formula & space group & functional & theoretical band-gap energy [eV] \\
\hline
rhombohedral CoPdSi$_4$ & No. 166 & r2SCAN & 0.00 \\